- orthorhombic MgCd2ZnO4 (space group Amm2, orthorhombic), -1.2% (001) biaxial strain: MACE-MPA-0 (machine-learned potential) E(ε) − E(0) 0.997 meV atom⁻¹, average in-plane stress (tensile positive) -0.924 GPa